Within r2SCAN ΔSCF on r2SCAN+rVV10 geometries, a surface Ti atom (bonded to 8 Si, and to N of the adsorbate; 0.1 Å above the adsorbate-free surface's top heavy atom; one of 2 alike) beside intact adsorbed HfCp(NMe2)3 on clean (001)-oriented C54 TiSi2 surface (surface coverage 0.64 nm⁻²) (remark: its lab check passed, but had no case like this; the thin slab distorts; the surface is metastable, as it has a lower form; partly dissociated, with a bond stretched by over 18%; at best metastable, as a reacted form is lower) is found to have a Ti 2p3/2 CLS relative to the substrate component of 0.75 eV, a Ti 2p3/2 XPS shift due to initial-state effects, measured from the substrate's own peak of 1.08 eV and a final-state contribution to the Ti 2p3/2 core-level shift relative to the substrate peak of -0.33 eV.

Within HSE06 ΔSCF on r2SCAN+rVV10 geometries, a Ti atom (in C6H18N3Ti; bonded to 3 N, and to O of the surface) of the adsorbed product of the step O-H* + Ti(NMe2)4 → O-Ti(NMe2)3* + HNMe2 on OH/H-terminated Ge(100)-(2×1) (one of each per dimer, all OH on the same side of the dimer row) (surface coverage 0.78 nm⁻²) (remark: not checked against measurements; the product may have lower forms; less sure, as electrons probably drifted into a level that the hole pulls down; less sure for a transition metal in a compound) is found to have a core-level Ti 2p3/2 binding-energy shift (relative to Ti bonded to 4 N in gaseous Ti(NMe2)4) of -0.18 eV.